First-principles data

r2SCAN+rVV10 run on C19H14Cl2O3 (P21) finished: hole mass (along b) = 22 m_e
r2SCAN run on perovskite calcium metaplumbate finished: hole mass (along a) = 1.0 m_e, hole mass (along b) = 1.6 m_e, hole mass (along c) = 1.9 m_e
r2SCAN run on KTl(CN)4 (potassium tetracyanothallate(III)) (I4_1/a, tetragonal) finished: hole mass (in the ab plane) = 4.4 m_e, hole mass (along c) = 25 m_e
r2SCAN+U run on AgCoCrF6 (P-31c) finished: hole mass (in the ab plane) = 10 m_e, hole mass (along c) = 4.3 m_e
r2SCAN+rVV10 run on AgBr6RbSn2 (R3, rhombohedral) finished: hole mass (in the ab plane) = 0.50 m_e, hole mass (along c) = 0.39 m_e
r2SCAN+U run on TlCoCl3 (thallium cobalt trichloride) (P6_3/mmc, hexagonal) finished: hole mass (in the ab plane) = 8.9 m_e, hole mass (along c) = 3.2 m_e
r2SCAN+rVV10 run on PdSe6Cl2 (P21/c) finished: hole mass (along b) = 2.1 m_e, hole mass (at 16° from [101]) = 2.6 m_e, hole mass (at 26° from a) = 3.3 m_e
r2SCAN+rVV10 run on Na3Pr2TbTe6 (C2/m) finished: hole mass (along a) = 0.49 m_e, hole mass (along b) = 0.49 m_e, hole mass (normal to the ab plane) = 1.4 m_e
r2SCAN+rVV10 run on C20H14ClNO2 (P-1, triclinic) finished: hole mass (at 2° from a) = 4.0 m_e, hole mass (at 5° from c) = 23 m_e
r2SCAN+rVV10 run on Dy2K3NdSe6 (C2/m, monoclinic) finished: hole mass (along a) = 0.51 m_e, hole mass (along b) = 0.51 m_e, hole mass (normal to the ab plane) = 2.9 m_e
r2SCAN+U run on Bi3O32V16 (P1, triclinic) finished: hole mass (at 3° from [1−10]) = 10 m_e, hole mass (at 10° from [111]) = 15 m_e, hole mass (at 9° from [11−1]) = 31 m_e
r2SCAN run on F4Fr2H (P4/mmm, tetragonal) finished: hole mass (in the ab plane) = 23 m_e
r2SCAN run on CrNpO8Tl2 (Cmmm, orthorhombic) finished: hole mass (along c) = 2.3 m_e, hole mass (along a) = 2.8 m_e, hole mass (along b) = 8.6 m_e
r2SCAN+rVV10 run on C4H17B11 (P21/m) finished: hole mass (along b) = 1.5 m_e, hole mass (along [101]) = 2.2 m_e
r2SCAN run on Cu3MnS2Se2 (Cmm2, orthorhombic) finished: hole mass (along c) = 0.52 m_e, hole mass (along b) = 1.0 m_e, hole mass (along a) = 1.1 m_e
r2SCAN+U+rVV10 run on Cl8CrFe2 (Cm, monoclinic) finished: hole mass (at 12° from c) = 5.5 m_e, hole mass (along b) = 26 m_e, hole mass (at 12° from the normal to the bc plane) = 36 m_e
r2SCAN run on Au2Cs3O4 (C2, monoclinic) finished: hole mass (along b) = 4.1 m_e, hole mass (at 7° from the normal to the bc plane) = 6.8 m_e, hole mass (at 7° from c) = 14 m_e
r2SCAN+rVV10 run on WCl6 (tungsten(VI) chloride) (P-3m1, trigonal) finished: hole mass (in the ab plane) = 2.5 m_e, hole mass (along c) = 3.0 m_e
r2SCAN+U run on NiGa2O4 (nickel gallium oxide) (Imma, orthorhombic) finished: hole mass (along a) = 0.83 m_e, hole mass (along b) = 7.6 m_e
r2SCAN run on SrZr4(AsO4)6 (R-3) finished: hole mass (in the ab plane) = 37 m_e, hole mass (along c) = 21 m_e
r2SCAN+rVV10 run on AsBr5Sr4 (C2/m, monoclinic) finished: hole mass (along b) = 0.40 m_e, hole mass (along c) = 3.7 m_e, hole mass (normal to the bc plane) = 48 m_e
r2SCAN+rVV10 run on C28H32N2O4S4 (P-1, triclinic) finished: hole mass (at 5° from a) = 7.3 m_e
r2SCAN+rVV10 run on Mo3S4Se4W (P-6m2, hexagonal) finished: hole mass (in the ab plane) = 0.72 m_e, hole mass (along c) = 3.8 m_e
r2SCAN+rVV10 run on Cs2S2SeSi (C2/m, monoclinic) finished: hole mass (along b) = 1.2 m_e, hole mass (at 13° from [101]) = 3.1 m_e, hole mass (at 10° from [10−1]) = 4.4 m_e
r2SCAN run on corundum-type diindium trioxide (R-3c, rhombohedral) finished: hole mass (in the ab plane) = 3.9 m_e, hole mass (along c) = 2.7 m_e
r2SCAN+U run on Li2AgCrF8 (Cmmm) finished: hole mass (along a) = 1.4 m_e, hole mass (along c) = 1.9 m_e
r2SCAN+U run on Co2(PO4)(OH) (Pnnm) finished: hole mass (along c) = 1.9 m_e, hole mass (along b) = 3.2 m_e
r2SCAN+rVV10 run on C9H17NO6 (P21) finished: hole mass (at 18° from [101]) = 2.8 m_e, hole mass (along [10−1]) = 45 m_e
r2SCAN+U+rVV10 run on Cs4FeO3 (P-1, triclinic) finished: hole mass (at 17° from [1−11]) = 12 m_e
r2SCAN+rVV10 run on Tl2ZrI4Br2 (C2/m) finished: hole mass (along b) = 0.52 m_e, hole mass (along c) = 1.0 m_e, hole mass (normal to the bc plane) = 8.5 m_e
r2SCAN+U run on Cr2F7Rb (P2/m, monoclinic) finished: hole mass (at 18° from c) = 26 m_e
r2SCAN+rVV10 run on Cs6GaSb3 (P21/m) finished: hole mass (at 4° from the normal to the ab plane) = 1.5 m_e, hole mass (along b) = 1.7 m_e, hole mass (at 4° from a) = 2.4 m_e